Computed values

crystal & symmetry & system & functional & remark & result \\
\hline
CuSeS (100) & Pca2$_1$, orthorhombic & 6.0-Å-thick slab & PET-OMAD-S (machine-learned potential) & - & E$_{surf}$ 0.21 J m⁻² \\
Ta$_3$Nb$_3$CN$_5$ & Pm, monoclinic & - & MACE-MPA-0 (machine-learned potential) & - & compression modulus 316 GPa \\
Ti2GeO6 & C222 & - & SevenNet-l3i5+D3(BJ) (machine-learned potential) & doubtful: the cell and its end members may not have kept one structure & energy relative to the composition-weighted average of TiO$_2$ and GeO$_2$ in their P6222 forms -23.49 meV/atom \\
SnO & - & sheet & DFT-LDA & - & ionisation energy 5.77 eV \\
L12 AuCu$_3$ (111) & - & 6.4-Å-thick slab & DFT (PBEsol) & - & DOS near E$_F$ (about ±0.2 eV) 0.509 states/eV per atom \\
PdAu & R-3m & (10-10) surface, 5.7 Å film & DFT (PBEsol) & - & calculated bandgap 0.00 eV \\
lithium aluminate & P4/mmm, tetragonal & - & MACE-MPA-0 (machine-learned potential) & - & stiffness matrix element C44 197.5 GPa \\
InGaO$_3$ & R32, rhombohedral & molybdenum dopant on an indium site, 1-in-8 replacement & DFT (PBE) & - & M$_{tot}$ per cell 2.925 μB; maximum site-projected spin moment 2.260 μB \\